Crystal & Space group & Functional & Average volume per atom [A^3/atom] \\
\hline
Cu3In2O6 & C2/m & HSE & 12 \\